We ran DFT (PBEsol) on hcp Hf (+2% biaxial strain parallel to (0001)) and found that its product of resistivity and electron mean free path in the ab plane is 13.92 10⁻¹⁶ Ω m², its bulk resistivity × MFP, c direction is 12.29 10⁻¹⁶ Ω m², its E(ε) − E(0) is 11.24 meV atom⁻¹ and its average in-plane stress (tensile positive) is 4.055 GPa.
We ran DFT (PBEsol) on Nb2VCN2 [P-6m2] and found that its product of resistivity and electron mean free path in the ab plane is 10.66 10⁻¹⁶ Ω m², its bulk resistivity × MFP, c direction is 58.06 10⁻¹⁶ Ω m², its isotropic Poisson ratio (VRH) is 0.245, its polycrystalline longitudinal elastic wave velocity v$_l$ is 8.740 km s⁻¹, its transverse wave speed c$_T$ in a polycrystalline solid is 5.080 km s⁻¹ and its θ$_D$^el is 775.7 K.
When Ga2PSb [R-3m] (on the lattice of In2PSb) is calculated with r2SCAN meta-GGA, the product of resistivity and electron mean free path in the ab plane is 10.42 10⁻¹⁶ Ω m² and the bulk resistivity × MFP, c direction is 12.39 10⁻¹⁶ Ω m².
When AlB2-type MgB$_2$ [P6/mmm, No. 191] (-1.6% [0001] uniaxial strain) is calculated with r2SCAN meta-GGA, the product of resistivity and electron mean free path in the ab plane is 8.789 10⁻¹⁶ Ω m², the bulk resistivity × MFP, c direction is 10.14 10⁻¹⁶ Ω m², the E(ε) − E(0) is 2.070 meV atom⁻¹ and the tension-positive uniaxial stress is -4.789 GPa.